{"compound": "platinum tetrafluoride (PtF4)", "space_group": "Fdd2", "system": "excess electron self-trapped as a small polaron", "method": "r²SCAN", "trapping energy [eV]": 0.37, "depth of the level below the bottom of the conduction band [eV]": 0.87, "lattice distortion energy [eV]": 0.50, "hopping energy barrier E_hop [eV]": 0.16}
{"compound": "Mg2TeSe", "space_group": "I-42d", "system": "self-trapped hole", "method": "r²SCAN+rVV10", "trapping energy [eV]": 0.15, "trap level above the valence band edge [eV]": 0.70, "lattice distortion energy [eV]": 0.55}
{"compound": "AgAcCaTe3", "space_group": "P21/m", "system": "small hole polaron", "method": "r²SCAN+rVV10", "remark": "no self-trapped carrier was found", "trapping energy [eV]": 0.00}
{"compound": "MgCaGe", "space_group": "Pnma", "system": "small hole polaron", "method": "r²SCAN", "remark": "no self-trapped carrier was found", "trapping energy [eV]": 0.00}